r2SCAN gives Na2MgSiS4 (space group I-42m) a formation energy of -1.29 eV per atom.